Computed values

DFT-r2SCAN run on Ti3MnOs3Ir (space group R-3m) finished: largest atomic magnetic moment = 3.56 μ_B, saturation magnetization = 0.39 T, abs(P(EF)) = 52 %, ferromagnetic stabilization energy relative to the lowest competing magnetic order = 81.3 meV per magnetic atom
DFT-r2SCAN run on Li₃VO₄ (space group P4̄3m, No. 215) finished: net spin moment = 0.0 μ_B/atom
the Hubbard-I limit (on PBEsol, with multiplets scaled as the lanthanides' are) run on UPS (space group P4/nmm, No. 129) finished: f-ion oxidation state (Hubbard-I) = 3, energy to transfer an electron from the valence band to the f shell (Hubbard-I) = 5.5 eV
DFT-r2SCAN run on YbCuGe (space group P6₃/mmc, No. 194) finished: E_f = -0.6 eV/atom
DFT-r2SCAN run on YSi2 (space group P6/mmm) finished: E_f = -0.5 eV/atom
DFT-PBE run on LaEuAl₂O₆ (space group R32, No. 155) finished: volume = 11 Å^3/atom
r²SCANh run on BaGa₂GeSe₆ (space group P1, No. 1) finished: calculated direct gap Eg^dir = 3.01 eV, density = 5.02 g/cm3, energy relative to the most stable decomposition products = 8 meV atom⁻¹ [measured: BaGa2GeSe6 (R3): band gap = 2.81 eV; BaGa2GeSe6 (trigonal, R3): density = 5.201 g/cm³ (X-ray density)]
DFT-r2SCAN run on Cr₆GaGe (space group Pm3̄, No. 200) finished: shear modulus = 97 GPa, E = 210 GPa
DFT-r2SCAN run on PdPbSn (space group Cmce, No. 64), NM calculation finished: volume = 23 Å^3/atom
r²SCAN+rVV10 run on KAgBr₃ (space group Pnma, No. 62) finished: net spin moment = 0.0 μ_B/atom
DFT-r2SCAN run on TiVNi₄Be₂ (space group P4/mmm, No. 123) finished: B0 = 187 GPa
DFT-r2SCAN run on marcasite-type NiSe2 (space group Pnnm) finished: density = 6.43 g/cm3, energy relative to the most stable decomposition products = -32 meV atom⁻¹, cohesive energy = 3.56 eV/atom [measured: density = 6.72 g/cm³ (kullerudite, calculated from X-ray cell)]
r²SCAN+U run on Sr₆Fe₂O₉ (space group Cmmm, No. 65) finished: density = 5.08 g/cm3
DFT-r2SCAN run on EuRe2B6 (space group Immm) finished: B0 = 256 GPa
DFT-PBE run on KFeH₃ (space group P6₃/mmc, No. 194) finished: E_f = -0.1 eV/atom
DFT-HSE06 run on Sc2Sn3I8Br4 (space group P-1) finished: calculated bandgap energy = 2.6 eV
PBEsol+U+V run on MgFe₂F₆ (space group C2/m, No. 12), element: Fe finished: average linear-response Hubbard U = 6.50 eV, mean linear-response V (metal–ligand) = 1.14 eV, PBEsol+U+V d-orbital weight at the VBM = 89 %
r²SCAN0 run on alpha-cristobalite GaPO₄ finished: E_f = -2.4 eV/atom [measured: GaPO4 (trigonal, P3121): formation enthalpy = -1413 kJ/mol]
DFT-r2SCAN run on K₂Cu₈S₇ (space group I4̄m2, No. 119) finished: E_f = -0.5 eV/atom
r²SCAN+U run on NiCoO₂ (space group R3̄m, No. 166) finished: largest atomic magnetic moment = 2.59 μ_B, saturation magnetization = 0.31 T, ferromagnetic stabilization energy relative to the lowest competing magnetic order = -86 meV per magnetic atom
DFT-r2SCAN run on LiYb₂In₃ (space group P3m1, No. 156) finished: net spin moment = 0.0 μ_B/atom
r²SCAN+rVV10 run on K₄NaAs₂ (space group R3̄m, No. 166) finished: E_f = -0.4 eV/atom
DFT-r2SCAN run on HgCdS₂ (space group I4̄2d, No. 122) finished: r2SCAN-calculated ε_inf = 7.34
DFT-HSE06 run on LiAlTe₂ (space group P3m1, No. 156) finished: calculated bandgap energy = 1.2 eV